First-principles data

Si (elemental silicon) [Fd-3m], (111) cleavage with As replacing Si atoms at the fracture plane, 1 As per 2 primitive in-plane unit cells (planar density 3.9 × 10¹⁴ cm⁻²), electrically neutral cell, fracture plane between layers initially 2.36 Å apart by r2SCAN (remark: not checked against measurements) -> change in the work of rigid separation from the pure host value, per arsenic atom -1.77 eV, theoretical cohesive strength for rigid-block separation 15.5 GPa, change in peak cohesive stress (σ<sub>max</sub> − σ<sub>max</sub>,pure)/σ<sub>max</sub>,pure -30.4 %